First-principles data

## amorphous InGaZnO4, O atom (bonded to 2 In, 1 Ga and 1 Zn; 2.87 Å from the defect) at interstitial H (charge -1; as a hydroxyl; nearest metals Zn at 2.4 Å, Zn at 2.5 Å, In at 2.6 Å, Zn at 3.0 Å and Ga at 3.4 Å)
LAK on r²SCAN geometries results
remark: such values missed their lab check; a learned potential made the glass; metals trap two of the electrons, and in HSE06 such forms are almost never as stable as charge +1
¹⁷O quadrupolar coupling constant C_Q: -3.39 MHz